Compound & Theory & Remark & Nearest-neighbor Ge-Ge distance [Å] \\
\hline
the Σ83 (735)[11-2] symmetric tilt grain boundary in diamond-cubic Ge & r2SCAN & may depend on the cell's size & 2.36 \\